First-principles data

Crystal	Space group	Case	Theory	ω_log (r2SCAN, 0.1 holes/atom) [meV]
CdP2	#33	carriers: holes, per-atom: 0.1	DFT (r2SCAN)	13.9